Computed values

evGW0@r2SCAN run on K2CdSnCl6 (R3), on the lattice of K2CdSnBr6 finished: calculated minimum direct band gap = 4.941 eV
DFT (r2SCAN) run on CaBi2HfO6 (R3) finished: calculated minimum direct band gap = 3.648 eV
DFT (LDA) run on C12H12As2S2 (P-1), at 3 GPa finished: calculated minimum direct band gap = 1.493 eV
HSE06+D3(BJ) run on GeAsSe (Pnna), ε_biax = +2.25% in the (001) plane, all other strains zero finished: calculated minimum direct band gap = 2.278 eV